PBEsol gives spinel silicon nitride (-1.6% uniaxial deformation along [110]) (remark: doubtful) a directionally averaged hole effective mass (harmonic mean) of 0.750 mₑ.

rVV10 gives triclinic C4H4GaI3N2 (No. 2) (-3.6% biaxial strain in (010), no Poisson relaxation) (remark: doubtful) a directionally averaged hole effective mass (harmonic mean) of 1.561 mₑ.

r2SCAN gives tetragonal LiTaF6 (lithium hexafluorotantalate) (No. 132) a directionally averaged hole effective mass (harmonic mean) of 3.526 mₑ, an isotropic shear modulus μ (Hill approximation) of 12.83 GPa, a polycrystalline Young's modulus (Hill) of 34.52 GPa, a single-crystal elastic constant C11 of 83.47 GPa and a single-crystal elastic constant C12 of 18.42 GPa.

PBEsol gives LiZn2GaO4 (I-42m) a directionally averaged hole effective mass (harmonic mean) of 0.770 mₑ, an isotropic shear modulus μ (Hill approximation) of 42.52 GPa, a polycrystalline Young's modulus (Hill) of 113.8 GPa, a single-crystal elastic constant C11 of 141.5 GPa and a single-crystal elastic constant C12 of 97.35 GPa.

PBEsol predicts that trigonal SrZn7O8 (No. 156) (lattice fixed to that of CaZn7O8) has a directionally averaged hole effective mass (harmonic mean) of 0.611 mₑ.

r²SCAN+D4 gives triclinic C12H10CuN12 (No. 2) (biaxially strained by +1.5% in the (001) plane) (remark: doubtful) a directionally averaged hole effective mass (harmonic mean) of 2.813 mₑ.

PBEsol gives rhombohedral Al7Sb5As2 (No. 160) (biaxially strained by -1% in the (0001) plane) a directionally averaged hole effective mass (harmonic mean) of 0.223 mₑ, an energy difference ΔE with respect to the unstrained lattice of 2.176 meV/atom and a mean in-plane stress σ_∥ (positive = tensile) of -1.254 GPa.

r2SCAN gives CdI2-type silicon disulfide (under 4 GPa pressure) a directionally averaged hole effective mass (harmonic mean) of 0.542 mₑ.

r2SCAN gives corundum-type Mg4Ta2O9 (P-3c1) (-0.75% biaxial strain in the (0001) plane) (remark: doubtful) a directionally averaged hole effective mass (harmonic mean) of 1.273 mₑ.

rVV10 gives C18H12Br4 (P-1) (remark: doubtful) a directionally averaged hole effective mass (harmonic mean) of 0.487 mₑ.

mBJ predicts that rhombohedral YGe3O6H3 (No. 160) (lattice fixed to that of ScGe3O6H3) has a directionally averaged hole effective mass (harmonic mean) of 3.539 mₑ.

mBEEF predicts that trigonal YScGa2O6 (No. 147) has a directionally averaged hole effective mass (harmonic mean) of 1.807 mₑ.